Task: estimate the rev-vdW-DF2 result for the reaction N(CH3)2* + O* → CH3NCH2* + OH* on W(110).
Answer: C-H distance in the transition state (breaking bond) 1.50 Å, H-O distance in the transition state (forming bond) 1.22 Å, magnitude of the transition state's imaginary frequency (rigid slab) 1282 cm-1, net Bader charge on the adsorbate in the transition state -1.57 e and zero-point correction to the forward barrier -0.12 eV